Computed values

crystal & case & method & remark & reaction energy of the ligand's uptake [eV] \\
\hline
amorphous HfO$_2$ film surface carrying 6.7 fluorine atoms per nm² & reaction HfBr3* + F* + SiBr4(g) → HfBr4* + SiFBr3(g) at a top Hf atom (originally bonded to 5 F and 1 O), 1.19 nm² surface cell & HSE06-D3(BJ)//r2SCAN+rVV10 & not checked against measurements; a state may be metastable; one patch of a glass that a learned potential made; the surface is metastable, as it has a lower form & -0.44 \\
amorphous Al$_2$O$_3$ film surface carrying 7.2 fluorine atoms per nm² & reaction Al(C2H5)* + F* + C2H6(g) → Al(C2H5)2* + HF(g) at a top Al atom (originally bonded to 2 O and 2 F), 1.11 nm² surface cell & rev-vdW-DF2//r2SCAN+rVV10 & not checked against measurements; a state may be metastable; one patch of a glass that a learned potential made; the surface is metastable, as it has a lower form & 2.30 \\
clean (10-10) facet of wurtzite-structure ZnO & reaction Zn* + Htfac(g) → Zn(tfac)* + H* (on O) (tfac = trifluoroacetylacetonate) at a top Zn atom (originally bonded to 3 O), 1.34 nm² surface cell & ωB97M-V//r2SCAN+rVV10 & not checked against measurements & -2.60 \\
InF$_3$(01-12) & reaction In(HCOO)2* + F* + HCOOH(g) → In(HCOO)3* + HF(g) at a top In atom (originally bonded to 6 F), 1.17 nm² surface cell & r2SCAN+rVV10 & not checked against measurements; a state may be metastable & 0.10 \\
5-fold site on the GaF$_3$(01-12) surface & reaction Ga(py)* + pyridine(g) → Ga(py)2* (py = pyridine) at a top Ga atom (originally bonded to 5 F), 2.01 nm² surface cell & HSE06-D3(BJ)//r2SCAN+rVV10 & not checked against measurements; a state may be metastable & 0.22 \\
amorphous AlF$_3$ model & reaction AlBr* + F* + HBr(g) → AlBr2* + HF(g) at a top Al atom (originally bonded to 5 F), 1.39 nm² surface cell & RPBE//r2SCAN+rVV10 & not checked against measurements; one site of one small amorphous model & 0.55 \\
F-covered monoclinic ZrO$_2$(-111), 18.0 F atoms/nm² & reaction ZrH3* + F* + SiH4(g) → ZrH4* + SiH3F(g) at a top Zr atom (originally bonded to already come out onto the surface, 6.4 Å from its site, and has 6 F), for a reconstructed variant of the surface, lateral cell area 1.33 nm² & ωB97M-V//r2SCAN+rVV10 & not checked against measurements; includes a rearrangement of the surface; the surface has many rebuilt forms, and lower ones may exist; the surface is metastable, as it has a lower form & 0.88 \\
clean rutile TiO$_2$(110) surface & reaction Ti(acac)* + Hacac(g) → Ti(acac)2* + H* (on O) at a top Ti atom (originally bonded to 5 O), 1.15 nm² surface cell & rev-vdW-DF2//r2SCAN+rVV10 & not checked against measurements; a state may be metastable; crowded by its periodic images; sensitive to the slab's thickness & -0.16 \\